Simulation summary

When GdPd3 (space group Pm-3m) is calculated with r²SCAN, the reaction energy for loss of gadolinium as a solid is 3.37 eV atom⁻¹. When rhombohedral Gd3Pd2P4 (space group No. 166) is calculated with r²SCAN, the reaction energy for loss of gadolinium as a solid is 3.10 eV atom⁻¹. We ran r²SCAN on orthorhombic GdPdAs (space group No. 62) (remark: the crystal is unstable) and found that its reaction energy for loss of gadolinium as a solid is 2.56 eV atom⁻¹.